Computed values

According to r²SCAN+rVV10, Be-doped layered hexagonal ZnO (25% of cation sites, layers held flat) (in-plane lattice fixed to that of wurtzite (0001) at -1% biaxial strain, one Zn36Be12O48 special quasirandom structure) (remark: not checked against measurements) has an energy relative to the wz film of 266.5 meV per formula unit.

According to PBE0-D3(BJ)/SMD//B3LYP-D4, Si-C bond rupture in the Si(OH)3-CH2F model cluster by HF(aq), representing a pristine or plasma-processed low-k film (explicit solvation by 3 further H2O, 1 mol dm⁻³ etchant, by an associative mechanism) (remark: this method missed its lab check) has a Gibbs free energy of activation ΔG‡ at 25 °C for the greatest climb from the reactants or any previously reached minimum of 148.0 kJ mol⁻¹ and a per-bond log10 TST rate (rate in s⁻¹) for 1 M etchant at T = 25 °C of -13.1.

At the DD-RSH-CAM level, Ru replacing Mg (RuMg) in ordered Mg0.125Zn0.875Se (#216) (alloy with an ordered atomic arrangement) shows a highest stable defect charge state of 2 e and a lowest stable charge state of -1 e.

At the r²SCAN+rVV10 level, the reaction B-O + HBr → B-Br + H-O of one molecule with one B-O bond in B/P co-doped amorphous silica (3 B and 2 P per 14 Si, Si28B6P4O75 supercell) (at the saddle point for cleavage of one representative 1.36 Å bond between the attacked B, bound to 3 O, and the leaving O, bridging 1 B and 1 Si at 137°) (remark: the glass is a bond-switching model; the attacked bond doesn't fully break) shows a Bader effective charge of the B being attacked of 2.43 e, a net atomic charge of the leaving O from Bader analysis of -1.55 e, a QTAIM charge of the molecule's Br atom of -0.60 e and a net Bader charge on the transferring H of 0.55 e.

At the r²SCAN-D4//ωB97X-D3(BJ) level, the gas-phase ion-pair formation e⁻ + Mn(OH)(hfac) → Mn(OH)⁺ + hfac⁻ + e⁻ (hfac: hexafluoroacetylacetonato) (remark: not checked against measurements) shows a thermochemical threshold Eth(0 K) of 8.12 eV.

According to DFT (r2SCAN), an O atom (bonded to 2 Ga and 2 Zn; to 2 Ga and 1 Zn without the defect; 3.94 Å from the defect) at an O vacancy (charge +2; the missing O was bonded to 2 Ga and 1 Zn; nearest metals Zn at 2.0 Å, Ga at 2.2 Å, Ga at 2.9 Å, Zn at 3.3 Å and Ga at 3.5 Å) in amorphous Ga-Zn-O with Ga:Zn = 1:1 (remark: such values missed their lab check; a learned potential made the glass; the sign means little, as η is near 1) has a nuclear quadrupole coupling constant C_Q of ¹⁷O of 3.69 MHz and a η (EFG) of 0.98.

At the hybrid DFT (HSE06) level, Si on La's site next to Zr on La's site in hexagonal La2O3 (P-3m1) (charge +1, spin 1/2, about Cs symmetry, nucleus: La with 7 O at 2.37 to 2.65 Å, 3.6 Å from the atom with the most spin, mean of 2 alike) (remark: hardly checked against measurements for such a metal; this charge is never the stable one; the isotropic part lacks core polarization) shows a ¹³⁹La A-tensor principal component (smallest in magnitude) of -0.96 MHz, a lanthanum-139 principal hyperfine constant A2 (second largest in magnitude) of -1.91 MHz and a ¹³⁹La A-tensor principal component (largest in magnitude) of 10.2 MHz.

According to rev-vdW-DF2, Si/Ti-terminated TiSi(210) with one Ti atom 0.8 Å below the surface replaced by Ni (lattice parameters b < c < a) has a perpendicular height of nickel measured from the outermost atoms of the clean surface of -1.06 Å, an off-center displacement of Ni of 0.23 Å, a distance between Ni and the closest Si atom of 2.29 Å, an atoms-in-molecules (AIM) charge of nickel of -0.24 e and a maximum host-atom displacement of 0.13 Å.

According to DD-PBE0 on HSE06 geometries, Ni replacing Y (NiY) in bixbyite O3Y2 (charge -1, spin 1, on the Y site with 6 O at a mean 2.28 Å, about S6 symmetry, nucleus: Ni with 6 O at 2.24 Å, part of the defect and with the most spin) has a site spin magnetisation (Voronoi-cell integration) of 1.784 electrons.

According to optB88-vdW//rev-vdW-DF2, the reaction H2O* + O* → 2 OH* on Rh(211) precovered with 7.5 O per nm² (1.07 nm² cell) (remark: not checked against measurements) has an energy of reaction with all species adsorbed separately of -0.71 eV.

According to r²SCAN+rVV10//rev-vdW-DF2, W(110) with adsorbed CH3C(CH2)O (remark: the same calculation in rev-vdW-DF2 missed its lab check) has an E_f [CH4(g)/H2O(g)/H2(g) reference] of 0.99 eV.

According to DFT (r2SCAN), the 13 O atoms (those within 4 Å of the defect) at an O vacancy (charge 0; the missing O was bonded to 2 In and 1 Ga; nearest metals In at 1.7 Å, In at 1.9 Å, Ga at 2.0 Å, In at 3.6 Å and In at 3.8 Å) in amorphous In-Ga-O with In:Ga = 2:1 (remark: not checked against measurements; a learned potential made the glass) has an average initial-state O 1s BE shift vs. the same atoms in the defect-free cell of -0.01 eV.